compound, space group, case, method, remark, result, experimental value
orthorhombic Hf2 Si4 Ta1 Ti1, No. 47, +0.75% uniaxial strain along [100], GGA-PBEsol, -, theoretical band gap 0.00 eV, -
tetragonal Au2 K1 P1, No. 122, -, B3LYP, -, theoretical minimum direct band gap 1.906 eV, -
cubic Ge1 Sb3 Zn4, No. 221, on the lattice of Au4GeSb3, GGA-PBEsol, -, theoretical band gap 0.00 eV, -
orthorhombic Fe2 Sc7 Te2, No. 44, -, optPBE-vdW, -, density of states N(E) averaged over approximately EF ± 0.4 eV 0.933 states/eV per atom; spin polarization near EF -2.29 %; largest atomic spin magnetic moment 0.203 μB, -
CdZn4Se3Te2, Cm, -, DFT-LDA, -, theoretical band gap 0.52 eV, -
monoclinic Li5 O4 Ru1, No. 12, -, r²SCAN, -, theoretical density 3.325 g/cm³; avg. NN distance rNN 1.954 angstrom; lattice parameter a 4.689 angstrom; unit cell dimension b 9.343 angstrom; lattice constant c 4.696 angstrom; angle between the a and c axes of the conventional cell 104.1 °, -
triclinic C9H5N, No. 2, -, rVV10, -, theoretical minimum direct band gap 2.851 eV, -
fluorite-type germanium dioxide, -, -, r2SCAN+D3(BJ), -, formation energy per atom -1.15 eV atom⁻¹, "GeO2 (phase not stated): formation enthalpy -536.8 kJ/mol, or -1.855 eV/atom (298 K)"
orthorhombic Cl1 I2 Na3, No. 44, -, N12-SX, -, theoretical band gap 4.54 eV, -
tetragonal Cu3 Mn2, No. 139, -, BEEF-vdW, not the ground state; doubtful: it includes the strain energy of another functional's geometry, formation energy per atom 0.11 eV atom⁻¹, -
orthorhombic Be1 Cd2 S1 Se2, No. 44, -, r²SCAN, -, B0 63 GPa, -
Ta5Ag3, C2/m, on the lattice of Mo5Ag3, DFT-LDA, -, density of states N(E) averaged over approximately EF ± 0.2 eV 0.774 states/eV per atom, -